r2SCAN+rVV10 gives GaN(0001) with 7.6 × 10¹⁴ HF/cm² adsorbed on an initial termination of 75% Ga–OH and 25% Ga–H₂O (1.05 nm² cell) (remark: a rebuilt layer, which a real surface needn't reach; from a provisional projection; the polar slab has an unscreened field; the starting surface has a lower form) a mean ICOHP per F-Ga bond, added F with 1 Ga neighbors of -5.88 eV and a mean ICOBI per F–Ga bond, added F with 1 Ga neighbors of 0.51.